Calculated properties

Within PBEsol, Fe2Si [P-3m1] (+0.75% shear strain between [0001] and [11-20]) is found to have a mean nearest-neighbour (NN) spacing of 2.356 Å, a shortest bond length from Si to its first coordination sphere of 2.340 Å and a longest Si–X distance (X = first-shell neighbor) of 2.407 Å.
Within r2SCAN, L10 VIr [P4/mmm] (+1.8% shear strain between [110] and [001]) is found to have a mean nearest-neighbour (NN) spacing of 2.633 Å, a shortest bond length from Ir to its first coordination sphere of 2.633 Å and a longest Ir–X distance (X = first-shell neighbor) of 2.738 Å.
Mg3RhGa2 [Immm] (+2% uniaxial strain along [100], other dimensions held) was studied in r2SCAN, where its mean nearest-neighbour (NN) spacing equals 2.664 Å, its shortest bond length from Rh to its first coordination sphere equals 2.535 Å and its longest Rh–X distance (X = first-shell neighbor) equals 2.747 Å.
Ta2GeSi3 [P4/nmm, tetragonal] (cell parameters taken from W2GeSi3) was studied in r2SCAN, where its mean nearest-neighbour (NN) spacing equals 2.611 Å and its average distance from the Ta site to its 10 nearest neighbors equals 2.641 Å.
Ge3S5Se [Cm] (+3% biaxial strain in the (001) plane, other dimensions held) was studied in r2SCAN+rVV10, where its mean nearest-neighbour (NN) spacing equals 2.410 Å, its shortest bond length from Se to its first coordination sphere equals 2.526 Å and its longest Se–X distance (X = first-shell neighbor) equals 2.545 Å.
Within PBEsol, SnK2GeBr6 [R3, rhombohedral] (cell parameters taken from Ag2SnGeBr6) is found to have a mean nearest-neighbour (NN) spacing of 2.730 Å and an average distance from the K site to its 6 nearest neighbors of 3.114 Å.
Within r2SCAN, Ga5As4Sb [R3m, rhombohedral] (cell parameters taken from In5As4Sb) is found to have a mean nearest-neighbour (NN) spacing of 2.644 Å and an average distance from the Ga site to its 4 nearest neighbors of 2.686 Å.
TiRhPtAl [I-4m2] (on the lattice of TiCoPtAl) was studied in r2SCAN, where its mean nearest-neighbour (NN) spacing equals 2.636 Å and its average distance from the Rh site to its 12 nearest neighbors equals 2.683 Å.